crystal	case	functional	remark	Hf-177 isotropic HFCC [MHz]	b(¹⁷⁷Hf) in A∥ = a + 2b [MHz]
m-HfO2	C-N pair (CO–NO), charge +2, spin 1/2, on the O site with 3 Hf at a mean 2.08 Å and the O site with 3 Hf at a mean 2.08 Å, about C1 symmetry, nucleus: Hf with 6 O at 2.03 to 2.21 Å and 1 N at 2.37 Å, 3.5 Å from the atom with the most spin	PBEsol on HSE06 geometries	hardly checked against measurements for such a metal; the orbital term is left out, and may be large; the isotropic part lacks core polarization	5.53	1.59